Calculations on AgY₄Se₃ in Cmmm with r²SCAN yield a G of 32.8 GPa, a tensile modulus of 85.7 GPa, a Poisson's ratio σ of 0.31, a density ρ of 5.91 g/cm^3, a bulk modulus of 73.6 GPa and an elastic anisotropy (universal index) of 2.1.
Calculations on SrAuIn5 in P4/mmm with r²SCAN yield a G of 17.7 GPa, a tensile modulus of 47.4 GPa, a Poisson's ratio σ of 0.34, a density ρ of 7.82 g/cm^3, a bulk modulus of 48.8 GPa and an elastic anisotropy (universal index) of 0.67.
With r2SCAN+U, we obtain for FeTlO₃ in Pnma a G of 72.5 GPa, a tensile modulus of 192 GPa, a Poisson's ratio σ of 0.32, a density ρ of 8.94 g/cm^3, a bulk modulus of 180 GPa and an elastic anisotropy (universal index) of 0.12.
Calculations on Bi₂MgSrBa in Cmc2₁ with r2SCAN+rVV10 yield a G of 19.4 GPa, a tensile modulus of 48.0 GPa, a Poisson's ratio σ of 0.24, a density ρ of 6.00 g/cm^3, a bulk modulus of 28.6 GPa and an elastic anisotropy (universal index) of 0.97.
With r2SCAN+rVV10, we obtain for MnBa₂S₃ in Pnma a G of 27.6 GPa, a tensile modulus of 69.6 GPa, a Poisson's ratio σ of 0.26, a density ρ of 4.39 g/cm^3, a bulk modulus of 48.1 GPa and an elastic anisotropy (universal index) of 0.16.
Calculations on CdI2-type ZrSe₂ with r2SCAN+rVV10 yield a G of 24.0 GPa, a tensile modulus of 58.5 GPa, a Poisson's ratio σ of 0.22, a density ρ of 5.38 g/cm^3, a bulk modulus of 28.8 GPa and an elastic anisotropy (universal index) of 3.3. In experiments on it, the density is 5.48 g/cm³ (hexagonal).
Calculations on Mg₃CaSiN₄ in I4₁/a with r²SCAN yield a G of 76.5 GPa, a tensile modulus of 192 GPa, a Poisson's ratio σ of 0.25, a density ρ of 3.02 g/cm^3, a bulk modulus of 129 GPa and an elastic anisotropy (universal index) of 0.11.
With r²SCAN, we obtain for Fe₄Zr₃Si₄ in Immm a G of 96.1 GPa, a tensile modulus of 238 GPa, a Poisson's ratio σ of 0.24, a density ρ of 6.24 g/cm^3, a bulk modulus of 152 GPa and an elastic anisotropy (universal index) of 0.23.
Calculations on CuPd₃Ca₂Si₄ in P-4m2 with r²SCAN yield a G of 37.1 GPa, a tensile modulus of 100 GPa, a Poisson's ratio σ of 0.35, a density ρ of 5.57 g/cm^3, a bulk modulus of 109 GPa and an elastic anisotropy (universal index) of 0.68.
With r²SCAN, we obtain for Pd₄MgY₃ in P4/mmm a G of 32.2 GPa, a tensile modulus of 86.6 GPa, a Poisson's ratio σ of 0.35, a density ρ of 7.37 g/cm^3, a bulk modulus of 94.2 GPa and an elastic anisotropy (universal index) of 0.08.
Calculations on BiP₃O₉ in P2₁/c with r²SCAN yield a G of 25.8 GPa, a tensile modulus of 67.8 GPa, a Poisson's ratio σ of 0.32, a density ρ of 4.31 g/cm^3, a bulk modulus of 60.5 GPa and an elastic anisotropy (universal index) of 2.6.
With r²SCAN, we obtain for elpasolite-type N₂H₈NaInF₆ a G of 23.9 GPa, a tensile modulus of 61.9 GPa, a Poisson's ratio σ of 0.30, a density ρ of 3.04 g/cm^3, a bulk modulus of 50.7 GPa and an elastic anisotropy (universal index) of 1.1.
Calculations on Al2VO(BO3)2 in R32 with r2SCAN+U yield a G of 46.6 GPa, a tensile modulus of 124 GPa, a Poisson's ratio σ of 0.33, a density ρ of 2.74 g/cm^3, a bulk modulus of 119 GPa and an elastic anisotropy (universal index) of 2.3.
With r²SCAN, we obtain for Li12Mg3Si4 in I-43d a G of 37.4 GPa, a tensile modulus of 84.9 GPa, a Poisson's ratio σ of 0.13, a density ρ of 1.47 g/cm^3, a bulk modulus of 38.7 GPa and an elastic anisotropy (universal index) of 0.13.
Calculations on NaLaSe₂O₆ in P2₁/c with r²SCAN yield a G of 28.9 GPa, a tensile modulus of 73.7 GPa, a Poisson's ratio σ of 0.28, a density ρ of 4.69 g/cm^3, a bulk modulus of 54.2 GPa and an elastic anisotropy (universal index) of 0.30.
With r²SCAN, we obtain for Ga₃PdCa₃Ge₂ in P-62m a G of 46.7 GPa, a tensile modulus of 114 GPa, a Poisson's ratio σ of 0.22, a density ρ of 5.30 g/cm^3, a bulk modulus of 66.6 GPa and an elastic anisotropy (universal index) of 0.25.
Calculations on YAsS₄ in P-1 with r2SCAN+rVV10 yield a G of 12.8 GPa, a tensile modulus of 32.2 GPa, a Poisson's ratio σ of 0.25, a density ρ of 3.30 g/cm^3, a bulk modulus of 18.8 GPa and an elastic anisotropy (universal index) of 3.0.
With r²SCAN, we obtain for ZnZr₂N in Cmcm a G of 93.2 GPa, a tensile modulus of 232 GPa, a Poisson's ratio σ of 0.24, a density ρ of 6.97 g/cm^3, a bulk modulus of 149 GPa and an elastic anisotropy (universal index) of 0.19.
With r²SCAN, we obtain for HfTi2Se4 in C2/m a G of 41.4 GPa, a tensile modulus of 103 GPa, a Poisson's ratio σ of 0.24, a density ρ of 6.64 g/cm^3, a bulk modulus of 64.2 GPa and an elastic anisotropy (universal index) of 0.43.
Calculations on CrLa₂O₆ in C2/c with r²SCAN yield a G of 37.3 GPa, a tensile modulus of 100 GPa, a Poisson's ratio σ of 0.35, a density ρ of 5.51 g/cm^3, a bulk modulus of 108 GPa and an elastic anisotropy (universal index) of 0.94.
With r²SCAN, we obtain for Pd₅ZrSc₄ in P4/mmm a G of 37.1 GPa, a tensile modulus of 101 GPa, a Poisson's ratio σ of 0.37, a density ρ of 7.41 g/cm^3, a bulk modulus of 125 GPa and an elastic anisotropy (universal index) of 0.15.
With r²SCAN, we obtain for MoNbSi in P-62m a G of 122 GPa, a tensile modulus of 310 GPa, a Poisson's ratio σ of 0.28, a density ρ of 7.81 g/cm^3, a bulk modulus of 229 GPa and an elastic anisotropy (universal index) of 0.12.
Calculations on Bi₆InMg₈ in R-3 with r2SCAN+rVV10 yield a G of 16.1 GPa, a tensile modulus of 42.7 GPa, a Poisson's ratio σ of 0.32, a density ρ of 6.13 g/cm^3, a bulk modulus of 40.5 GPa and an elastic anisotropy (universal index) of 0.28.
With r²SCAN, we obtain for InPd₃Mg₂ in P-3m1 a G of 31.7 GPa, a tensile modulus of 87.2 GPa, a Poisson's ratio σ of 0.37, a density ρ of 8.19 g/cm^3, a bulk modulus of 116 GPa and an elastic anisotropy (universal index) of 5.7.
Calculations on RhTeS in P213 with r²SCAN yield a G of 53.5 GPa, a tensile modulus of 138 GPa, a Poisson's ratio σ of 0.29, a density ρ of 7.55 g/cm^3, a bulk modulus of 111 GPa and an elastic anisotropy (universal index) of 0.27.
With r²SCAN, we obtain for Al₈Fe₄Ho in I4/mmm a G of 90.0 GPa, a tensile modulus of 216 GPa, a Poisson's ratio σ of 0.20, a density ρ of 5.31 g/cm^3, a bulk modulus of 120 GPa and an elastic anisotropy (universal index) of 0.27.
Calculations on Sc₂Si₉B₃₆C in Cm with r²SCAN yield a G of 139 GPa, a tensile modulus of 329 GPa, a Poisson's ratio σ of 0.18, a density ρ of 2.59 g/cm^3, a bulk modulus of 173 GPa and an elastic anisotropy (universal index) of 0.26.
Calculations on WCa₂BaN₄ in Pmn2₁ with r²SCAN yield a G of 26.1 GPa, a tensile modulus of 70.8 GPa, a Poisson's ratio σ of 0.36, a density ρ of 5.15 g/cm^3, a bulk modulus of 77.2 GPa and an elastic anisotropy (universal index) of 1.4.
Calculations on AlCo₂Ta₂Sb in I-42d with r²SCAN yield a G of 105 GPa, a tensile modulus of 265 GPa, a Poisson's ratio σ of 0.26, a density ρ of 10.6 g/cm^3, a bulk modulus of 184 GPa and an elastic anisotropy (universal index) of 0.05.
Calculations on Ru₂LaBaGe₂ in P4mm with r²SCAN yield a G of 28.0 GPa, a tensile modulus of 68.9 GPa, a Poisson's ratio σ of 0.23, a density ρ of 6.95 g/cm^3, a bulk modulus of 28.7 GPa and an elastic anisotropy (universal index) of 4.1.
Calculations on Mg4PtAg3 in P4/mmm with r²SCAN yield a G of 34.3 GPa, a tensile modulus of 90.3 GPa, a Poisson's ratio σ of 0.32, a density ρ of 7.39 g/cm^3, a bulk modulus of 82.5 GPa and an elastic anisotropy (universal index) of 2.5.
With r²SCAN, we obtain for Cu₆La₂P₅ in I4/mmm a G of 42.6 GPa, a tensile modulus of 113 GPa, a Poisson's ratio σ of 0.32, a density ρ of 6.39 g/cm^3, a bulk modulus of 104 GPa and an elastic anisotropy (universal index) of 0.74.